Calculated properties

1. indium gallium zinc oxide (P2/m, No. 10), fluorine at an interstitial site paired with magnesium at the zinc position, Ga and Zn ordered in rows, charge 0, spin 1/2, about C1 symmetry, nucleus: In with 6 O at 2.16 to 2.23 Å, 5.09 Å from the atom with the most spin: PBEsol on HSE06 geometries (remark: a lower, rearranged state exists; the isotropic part lacks core polarization) isotropic hyperfine coupling constant a<sub>iso</sub> for ¹¹⁵In -7.01 MHz, anisotropic ¹¹⁵In hyperfine interaction constant b (A∥ = a + 2b) -0.17 MHz
2. bixbyite In2O3 (Ia-3), F on O's site next to N on O's site, charge +1, spin 1/2, about C1 symmetry, nucleus: In with 5 O at 2.17 to 2.21 Å and 1 N at 2.21 Å, 2.21 Å from the atom with the most spin: HSE06 hybrid DFT (remark: the isotropic part lacks core polarization) isotropic hyperfine coupling constant a<sub>iso</sub> for ¹¹⁵In -155 MHz, anisotropic ¹¹⁵In hyperfine interaction constant b (A∥ = a + 2b) -2.36 MHz
3. zinc-blende indium monophosphide, indium vacancy, charge 0, spin 1/2, about Cs symmetry, nucleus: In with 4 P at 2.55 to 2.56 Å, 4.33 Å from the atom with the most spin: DD-PBE0 on HSE06 geometries (remark: a lower, rearranged state exists; the state is in doubt; the isotropic part lacks core polarization) isotropic hyperfine coupling constant a<sub>iso</sub> for ¹¹⁵In 160 MHz, anisotropic ¹¹⁵In hyperfine interaction constant b (A∥ = a + 2b) 5.71 MHz
4. diamond cubic elemental silicon (Fd-3m, No. 227), substitutional indium dopant, charge 0, spin 1/2, about Cs symmetry, nucleus: In with 4 Si at 2.52 to 2.60 Å, part of the defect, 2.6 Å from the atom with the most spin: PBEsol on HSE06 geometries (remark: the cell is far too small for this state; the isotropic part lacks core polarization) isotropic hyperfine coupling constant a<sub>iso</sub> for ¹¹⁵In -25.6 MHz, anisotropic ¹¹⁵In hyperfine interaction constant b (A∥ = a + 2b) 29.4 MHz